When Pt on Si's site in 4H-SiC (P63mc) (4H polytype, charge 0, spin 1, on the hexagonal site of Si, about Cs symmetry, nucleus: C with 4 Si at 1.88 to 1.89 Å, 4.76 Å from the atom with the most spin) is calculated with r2SCAN on HSE06 geometries (remark: the ground state is unsure; in a test radical the isotropic part was over 25% off the all-electron value), the isotropic ¹³C hyperfine coupling constant is 9.04 MHz and the axial component b of the carbon-13 hyperfine tensor (A∥ = a + 2b) is 1.36 MHz.

We ran HSE06 hybrid DFT on Au on C's site in C (Fd-3m) (charge +1, spin 1, about C3v symmetry, nucleus: C with 4 C at 1.52 to 1.55 Å, 3.89 Å from the atom with the most spin, mean of 3 alike) and found that its isotropic ¹³C hyperfine coupling constant is 10.1 MHz, its axial component b of the carbon-13 hyperfine tensor (A∥ = a + 2b) is 1.50 MHz, its ∫(ρ↑ − ρ↓) dV over the atom's Voronoi cell is 0.022 electrons, its s-orbital spin population in the atom's PAW sphere is 0.003 electrons and its p contribution to the site's PAW-sphere spin magnetisation is 0.013 electrons.